Computed values

At the DFT-r2SCAN level, Pd4CuTe (#63) shows a Re(ε) at 633 nm of -7.0 and a dielectric loss factor ε″ at 633 nm wavelength of 21.

According to DFT-r2SCAN, Sr4Au9Al13 (P-6m2) has a Re(ε) at 633 nm of -9.7 and a dielectric loss factor ε″ at 633 nm wavelength of 13.

According to DFT-r2SCAN, PtZnSi (#62) has a Re(ε) at 633 nm of -4.6 and a dielectric loss factor ε″ at 633 nm wavelength of 17.

At the DFT-r2SCAN level, Rh3IrZn4 (#123) shows a Re(ε) at 633 nm of -1.5 and a dielectric loss factor ε″ at 633 nm wavelength of 8.6.